N at the O position next to Ga at the Zr position in m-zirconia (charge +1, spin 1/2, on the O site with 3 Zr at a mean 2.09 Å, about C1 symmetry, nucleus: Zr with 7 O at 2.02 to 2.37 Å, 3.29 Å from the atom with the most spin) was studied in hybrid DFT (HSE06) (remark: this charge is never the stable one), where its quadrupole coupling eQVzz/h of ⁹¹Zr equals 38.6 MHz, its field-gradient asymmetry η equals 0.41, its net spin on the atom (in its Voronoi cell) equals 0.009 electrons, its net s spin on the atom (in its PAW sphere) equals 0.002 electrons, its net p spin on the atom (in its PAW sphere) equals 0.001 electrons and its net d spin on the atom (in its PAW sphere) equals 0.005 electrons.

Within hybrid DFT (HSE06), Sr at the Hf position next to La at the Zr position in ordered Hf0.5Zr0.5O2 (No. 7) (polar orthorhombic phase, Hf and Zr in alternate (001) planes, charge 0, spin 1/2, about C1 symmetry, nucleus: Zr with 8 O at 2.03 to 2.59 Å, 2.2 Å from the atom with the most spin) (remark: the defect's images may have set the spin's place) is found to have a quadrupole coupling eQVzz/h of ⁹¹Zr of 40.7 MHz, a field-gradient asymmetry η of 0.53, a net spin on the atom (in its Voronoi cell) of -0.018 electrons, a net s spin on the atom (in its PAW sphere) of -0.003 electrons, a net p spin on the atom (in its PAW sphere) of -0.001 electrons and a net d spin on the atom (in its PAW sphere) of -0.014 electrons.